First-principles data

Formula, Symmetry, Case, Method, Remark, Result
Ag2BeGeS4, "I-4, no. 82", -, HSE06, -, calculated smallest direct gap 2.70 eV; ρ 4.45 g cm⁻³
SbO2F, "P2_1/c, no. 14", -, r2SCAN+rVV10, -, modulus of rigidity (G) 44 GPa; Young modulus 108 GPa
La2Zr3Ru2SnTe, "P4/nmm, no. 129", -, r2SCAN, -, ΔE_f -0.9 eV/atom
Pt3Sn, "P6_3/mmc, no. 194", (0001) slab, r2SCAN, -, surface energy 1.3 J m-2
Sr2Hf3N5, "R-3m, no. 166", -, r2SCAN, -, modulus of rigidity (G) 133 GPa; Young modulus 322 GPa
ZnHPTeO6, "P2_1, no. 4", -, r2SCAN+D4, -, atomic volume 12 Å^3/atom
ordered In0.5Al0.5F3, "R-3, no. 148", -, r2SCAN+rVV10, -, atomic volume 12 Å^3/atom
LiRhCdSn, "R-3m, no. 166", (01-12) slab, r2SCAN, "on (01−12), next to Cd and Rh", H2 dissociated-state energy with the fragments next to each other (r2SCAN meta-GGA) -0.48 eV
tetragonal BaO2, I4/mmm, -, PBE0, -, net magnetic moment μ 0.0 Bohr magnetons per atom
Ni5OF8, "P-1, no. 2", -, r2SCANh, -, maximum local magnetic moment 1.75 μB; magnetization 0.00 T; min(E_non-FM) − E_FM -17 meV per magnetic atom
Si3P2S3, "Fm-3m, no. 225", carriers: electrons, "HSE06 with spin-orbit coupling where it matters, over all directions", -, electron effective mass m* 0.61 m_0
UO2Cl2·H2O, "P2_1/m, no. 11", -, HSE06, -, calculated smallest direct gap 4.26 eV; calculated SOC-corrected band gap 3.86 eV